| formula | system | method | remark | result |
|---|---|---|---|---|
| α-cristobalite SiO2(101) surface with 4.9 single silanol groups per nm² | band of the Si-O stretch of OH bonded to Hf and Si (one mode per cell) at the reacting site after the step O-H* + HfI4 → O-HfI3* + HI, computational cell 1.6 nm² in area | PBEsol | such values missed their lab check in r2SCAN+rVV10; the product may have lower forms; less sure, as it couples to atoms that were held | wave number (harmonic) 796 cm-1 |
| aqueous reaction C6H5F3Si (SMILES F[Si](F)(F)c1ccccc1) + H2O → SiF3(OH) + C6H6 (SMILES c1ccccc1) | 1 mol dm⁻³ in pure water, undissociated forms, no explicit solvent | ωB97M-V/SMD//B3LYP-D4 | checked against only a few measurements | free energy of reaction ΔG_r (T = 25 °C) -100.3 kJ mol⁻¹; electronic reaction energy ΔE -87.2 kJ mol⁻¹ |
| O-site C with added H close to the a-HfO2/a-In3GaZn2O8 interface | 0.5 Å deep in a-In3GaZn2O8, measured from interface 1 | HSE06 | one site in one model; the defect moves or rebonds away from this site; the passivant doesn't stay bonded at the defect; not checked against measurements | ΔE of the passivation reaction with H2 molecules as reference, E_F = midgap of a-In3GaZn2O8 (ΔE < 0 exothermic) -1.16 eV |
| a 4-atom In cluster on bare β-Mo2N(001) | lowest flat-lying form | PBEsol | - | shortest In-In bond length in the cluster 3.05 angstrom; shortest bond length to surface N 2.38 angstrom; net Bader charge of the cluster 0.07 e; total Hirshfeld spin moment of the cluster 0.0 μ_B; cluster adhesion energy referenced to the unrelaxed gas-phase cluster in its supported shape (positive means bound) 8.62 eV |